With DFT (PBEsol), we obtain for tetragonal silver aluminum selenide (space group P-4m2) ((001)-plane biaxial strain: +2.4%, cell clamped out of plane) a strain energy E_s of 9.157 meV atom⁻¹ and an avg. in-plane stress (+ = tension) of 2.804 GPa.
With DFT (PBEsol), we obtain for tetragonal NbSiP (space group P4/nmm) an atomic volume of 14.8 Å^3/atom.
With r2SCAN meta-GGA, we obtain for In2Ga3As4P (space group Cm) a ΔE_f of -0.42 eV per atom.
With DD-r2SCANH, we obtain for tetragonal K2LiScI2Br4 (space group I4/m) a calculated electronic band gap of 5.44 eV.
Calculations on CoPt3Ni4 (space group P4/mmm) with EAM (force field) (remark: without LO-TO splitting) yield a highest phonon wavenumber at q = 0 (without LO–TO splitting) of 288 cm^-1.
With r2SCAN meta-GGA, we obtain for tetragonal Ce4Mn4SiGe3 (space group I4mm) (pressure: 10 GPa) a cell length a of 5.807 angstrom, a lattice constant c of 12.37 angstrom, a mass density of 8.166 g cm⁻³, a mean distance to the closest neighbouring atom of 2.499 angstrom, a min. Si–1NN distance of 2.329 angstrom and a longest Si bond length in the first coordination shell of 2.329 angstrom.
With DFT (PBEsol), we obtain for Zn2SnO4 (space group I-42m) a ΔE_f of -1.38 eV per atom.
With PET-MAD-S 1.6 (machine-learned potential), we obtain for tetragonal CaScS2 (space group P4/mmm) a ΔE_f of -2.19 eV per atom.
Calculations on hexagonal SrRh3Sn2 (space group P6mm) with SOGGA (remark: doubtful) yield a DOS near E_F (about ±0.2 eV) of 0.457 states/eV per atom.
With PET-MAD-S 1.6 (machine-learned potential), we obtain for In3Ga2P5 (space group Imm2) (remark: without LO-TO splitting) a highest phonon wavenumber at q = 0 (without LO–TO splitting) of 363 cm^-1.
With DFT (PBEsol), we obtain for tetragonal Mg2NbPd3 (space group P4/mmm) (ε_biax = +1% in the (100) plane) a lowest optical phonon frequency at Γ (imaginary shown as negative) of 80.42 cm^-1.
Calculations on NiSi (space group Pmmn) with r2SCAN+SOC yield a DOS near E_F (about ±0.2 eV) of 0.213 states/eV per atom and an average v_F of 4.619 10⁵ m/s.
Calculations on monoclinic CdZn5SSe5 (space group Cm) (+2.4% shear, axes [001] and [010]) with DFT (PBEsol) (remark: without LO-TO splitting) yield a highest phonon wavenumber at q = 0 (without LO–TO splitting) of 307 cm^-1.
With r2SCAN meta-GGA, we obtain for cubic lithium oxide (space group Fm-3m) (+4.5% shear, axes [001] and [110]) a mean distance to the closest neighbouring atom of 1.941 angstrom, a min. O–1NN distance of 1.941 angstrom and a longest O bond length in the first coordination shell of 2.022 angstrom.
With HSE06+D3, we obtain for rhombohedral GaSeF (space group R3m) (pressure: 6 GPa) an atomic volume of 18.7 Å^3/atom.
With r2SCAN meta-GGA, we obtain for triclinic ordered Al0.5Ga1.5S3 (space group P1) (remark: without LO-TO splitting) a highest phonon wavenumber at q = 0 (without LO–TO splitting) of 496 cm^-1.
Calculations on monoclinic Cd2Ge2PSbAs2 (space group C2) with r2SCAN meta-GGA yield a mass density of 5.379 g cm⁻³, a mean distance to the closest neighbouring atom of 2.463 angstrom, a cell length a of 12.77 angstrom, a unit-cell edge length b of 6.030 angstrom, a lattice constant c of 6.048 angstrom and a lattice angle β of the conventional cell of 116.9 °.
With HSE06 hybrid DFT, we obtain for Sr3FeCu2O6 (space group C2/m) a largest single-site spin moment (m_max) of 2.744 μ_B.
Calculations on monoclinic ordered MoSe0.25Te1.75 (space group Cm) with rev-vdW-DF2 yield a ΔE_f of -0.22 eV per atom.
Calculations on monoclinic ZrTiO4Br4 (space group C2) with r2SCAN+D3(BJ) yield a calculated E_g (direct) of 2.347 eV.
With r2SCAN meta-GGA, we obtain for NaAg3ZrS4 (space group P-43m) a cell length a of 6.110 angstrom, a mass density of 4.120 g cm⁻³ and a mean distance to the closest neighbouring atom of 2.532 angstrom.
Calculations on tetragonal In2B3N5 (space group I-4m2) with PET-OMat-S+D3(BJ) (machine-learned potential) yield a lowest optical phonon frequency at Γ (imaginary shown as negative) of 32.39 cm^-1.
With HSE06 hybrid DFT, we obtain for trigonal Mg2LaAs2 (space group P-3m1) an elastic stiffness coefficient c33 of 110.4 GPa, an elastic stiffness coefficient c44 of 52.44 GPa, a Poisson's ratio (Voigt–Reuss–Hill average) of 0.242, a longitudinal sound speed in the polycrystalline material of 5.094 km s⁻¹, a S-wave velocity of the polycrystalline material of 2.973 km s⁻¹ and a Debye temperature from elastic constants of 340.3 K.
With DFT (PBEsol), we obtain for tetragonal ordered In0.5Al0.5Sn (space group P4/mmm) a cell length a of 3.432 angstrom, a lattice constant c of 8.155 angstrom, a mass density of 6.556 g cm⁻³ and a mean distance to the closest neighbouring atom of 3.100 angstrom.